DFT results

carbon (C) [Fd-3m], As_C-N_C complex, global-minimum configuration found for each charge state by DD-r2SCAN → Ω_rel for q = +1 with EF at the valence-band maximum 12.4 Å³, relaxation volume in charge state +1 with the Fermi level at the conduction band minimum 13.2 Å³, min. slope of formation energy vs. (001) biaxial tensile strain across orientational variants of the defect, q = +1, EF = VBM -692 meV/%, biaxial strain coefficient of the defect formation energy ((001) plane, tensile positive), highest value over all orientations, charge state +1, Fermi energy at the valence-band edge -554 meV/%, lowest slope of formation energy vs. tensile strain among defect orientations, uniaxial stress along [110], charge +1, Fermi level at the valence band maximum -438 meV/%, formation energy change per unit tensile strain under [110] uniaxial stress, highest value over orientations, q = +1, EF at the valence band maximum -247 meV/%
diamond cubic elemental silicon, H_i defect, global-minimum configuration found for each charge state by DD-r2SCAN → Ω_rel for q = -1 with EF at the valence-band maximum 0.5 Å³, relaxation volume in charge state -1 with the Fermi level at the conduction band minimum 3.2 Å³, ∂E^f/∂ε_biax, (001) plane, tensile ε > 0, q = -1, EF = VBM -4 meV/%, lowest slope of formation energy vs. tensile strain among defect orientations, uniaxial stress along [110], charge -1, Fermi level at the valence band maximum -10 meV/%, formation energy change per unit tensile strain under [110] uniaxial stress, highest value over orientations, q = -1, EF at the valence band maximum 6 meV/%
wurtzite aluminium nitride, O_N-V_N complex, most stable configuration on the diffusion path by PBEsol (remark: the pair may not be bound; a rival form or path lies close; not checked against measurements) → Ω_rel for q = +2 with EF at the valence-band maximum -0.6 Å³, relaxation volume in charge state +2 with the Fermi level at the conduction band minimum 12.6 Å³
Ta [Im-3m], Ni on Ta's site by r2SCAN → Ω_rel (supercell size: 216 sites) -7.6 Å³, shortest defect–Ta distance 2.82 angstrom, QTAIM charge of the Ni defect atom -0.93 e
m-hafnium(IV) oxide, V_O-V_O complex, global-minimum configuration found for each charge state by r2SCAN (remark: not checked against measurements) → Ω_rel for q = +1 with EF at the valence-band maximum -3.4 Å³, relaxation volume in charge state +1 with the Fermi level at the conduction band minimum -2.5 Å³
dinickel silicide (Ni2Si) [Pnma], H_i defect, another low-lying interstitial site, hydrogen adjacent to 3 nickel and 2 silicon atoms, 1.58 Å from the nearest nickel position in the perfect crystal by r2SCAN (remark: rough, from a coarse k-mesh) → defect relaxation volume 3.5 Å³
cubic zirconium(III) nitride, C_N-V_N complex, most stable configuration on the diffusion path by RPBE (remark: a rival form or path lies close; not checked against measurements) → defect relaxation volume 2.3 Å³
alpha-quartz silicon(IV) oxide, F_O-V_Si complex, global-minimum configuration found for each charge state by DD-r2SCAN (remark: not checked against measurements) → relaxation volume in charge state 0 -1.0 Å³
anatase TiO2 [I41/amd], Sc on Ti's site, in its lowest form at each charge by DD-r2SCAN (remark: not checked against measurements) → Ω_rel for q = -1 with EF at the valence-band maximum 6.4 Å³, relaxation volume in charge state -1 with the Fermi level at the conduction band minimum 6.6 Å³, ∂E^f/∂ε_biax, (001) plane, tensile ε > 0, q = -1, EF = VBM -117 meV/%, first derivative of the defect formation energy with respect to tensile strain, [100] uniaxial stress, q = -1, Fermi level pinned at the top of the valence band -47 meV/%
beta-gallium sesquioxide [C2/m], C_O defect, global-minimum configuration found for each charge state by HSE06 (remark: an unsure charge correction; not checked against measurements) → Ω_rel for q = +4 with EF at the valence-band maximum 10.6 Å³, relaxation volume in charge state +4 with the Fermi level at the conduction band minimum 40.2 Å³
zinc-blende Si0.5Ge0.5 [F-43m], vanadium dopant on a Si site, chemically ordered alloy, most stable configuration at every charge state by HSE06 (remark: not checked against measurements) → Ω_rel for q = -1 with EF at the valence-band maximum 7.3 Å³, relaxation volume in charge state -1 with the Fermi level at the conduction band minimum 10.1 Å³, ∂E^f/∂ε_biax, (001) plane, tensile ε > 0, q = -1, EF = VBM -50 meV/%, first derivative of the defect formation energy with respect to tensile strain, [110] uniaxial stress, q = -1, Fermi level pinned at the top of the valence band -24 meV/%
hexagonal lanthanum sesquioxide, Zn_i defect, most stable configuration on the diffusion path by HSE06 (remark: not checked against measurements) → relaxation volume in charge state 0 13.2 Å³
elemental rhodium (Rh) [Fm-3m], Mn_Rh-V_Rh complex, most stable configuration on the diffusion path by r2SCAN (remark: a rival form or path lies close; the same calculation in PBEsol missed its lab check) → defect relaxation volume -4.6 Å³
periclase (magnesium monoxide), H_i defect, global-minimum configuration found for each charge state by DD-r2SCAN (remark: not checked against measurements) → Ω_rel for q = -1 with EF at the valence-band maximum 11.0 Å³, relaxation volume in charge state -1 with the Fermi level at the conduction band minimum 0.6 Å³, ∂E^f/∂ε_biax, (001) plane, tensile ε > 0, q = -1, EF = VBM -173 meV/%, first derivative of the defect formation energy with respect to tensile strain, [110] uniaxial stress, q = -1, Fermi level pinned at the top of the valence band -81 meV/%
sinoite (disilicon dinitride oxide), Cr_Si defect, global-minimum configuration found for each charge state by r2SCAN (remark: not checked against measurements) → Ω_rel for q = -2 with EF at the valence-band maximum 16.3 Å³, relaxation volume in charge state -2 with the Fermi level at the conduction band minimum -5.0 Å³
rock-salt TiN [Fm-3m], Sn on Ti's site next to a vacancy of Ti, in the lowest form on its migration path by r2SCAN (remark: a rival form or path lies close; not checked against measurements) → defect relaxation volume 3.3 Å³
monoclinic zirconium(IV) oxide, Hg_Zr defect, global-minimum configuration found for each charge state by HSE06 (remark: not checked against measurements) → Ω_rel for q = -2 with EF at the valence-band maximum 9.3 Å³, relaxation volume in charge state -2 with the Fermi level at the conduction band minimum 10.4 Å³, ∂E^f/∂ε_biax, (001) plane, tensile ε > 0, q = -2, EF = VBM -250 meV/%, first derivative of the defect formation energy with respect to tensile strain, [100] uniaxial stress, q = -2, Fermi level pinned at the top of the valence band -112 meV/%
ordered Hf0.5Zr0.5O2 [Pc], Ga_Hf-V_O complex, chemically ordered alloy, most stable configuration at every charge state by DD-r2SCAN (remark: not checked against measurements) → Ω_rel for q = +1 with EF at the valence-band maximum -3.3 Å³, relaxation volume in charge state +1 with the Fermi level at the conduction band minimum -1.2 Å³, ∂E^f/∂ε_biax, (001) plane, tensile ε > 0, q = +1, EF = VBM 103 meV/%, first derivative of the defect formation energy with respect to tensile strain, [100] uniaxial stress, q = +1, Fermi level pinned at the top of the valence band 26 meV/%
B2 ruthenium monoaluminide [Pm-3m], Ga_Al defect by r2SCAN (remark: not checked against measurements) → defect relaxation volume 0.3 Å³, slope of the defect formation energy versus biaxial strain in the (001) plane (tensile positive) -5 meV/%, strain derivative of the defect formation energy under uniaxial tension along [100] -2 meV/%
bixbyite diindium trioxide [Ia-3], W_In-V_In complex, global-minimum configuration found for each charge state by HSE06 (remark: not checked against measurements) → relaxation volume in charge state 0 0.3 Å³, lower bound over defect orientations of the formation energy change per unit tensile biaxial strain in the (001) plane, defect charge 0 -43 meV/%, biaxial strain coefficient of the defect formation energy ((001) plane, tensile positive), highest value over all orientations, charge state 0 17 meV/%, dE_f/dε for uniaxial stress ∥ [110] (ε > 0 in tension, q = 0, min. over orientations) -18 meV/%, dE_f/dε for uniaxial stress ∥ [110] (ε > 0 in tension, q = 0, max. over orientations) 29 meV/%
Al [Fm-3m], Mg on Al's site by RPBE (remark: the same calculation in PBEsol missed its lab check) → defect relaxation volume 5.4 Å³, slope of the defect formation energy versus biaxial strain in the (111) plane (tensile positive) -28 meV/%, strain derivative of the defect formation energy under uniaxial tension along [100] -8 meV/%
theta-aluminum(III) oxide, V_O defect, global-minimum configuration found for each charge state by HSE06 (remark: not checked against measurements) → relaxation volume in charge state 0 -1.8 Å³, dE_f/dε for biaxial strain in the (001) plane, tension positive, q = 0 55 meV/%, formation energy change per unit tensile strain under [100] uniaxial stress, defect charge 0 -16 meV/%
gold dialuminide (AuAl2) [Fm-3m], F_i defect, energetically preferred site, F with 2 neighboring Al by r2SCAN (remark: rough, from a coarse k-mesh) → defect relaxation volume 14.0 Å³
fluorite-type cobalt disilicide, Rh_Co defect by r2SCAN (remark: not checked against measurements) → defect relaxation volume 6.9 Å³, slope of the defect formation energy versus biaxial strain in the (001) plane (tensile positive) -67 meV/%, strain derivative of the defect formation energy under uniaxial tension along [100] -21 meV/%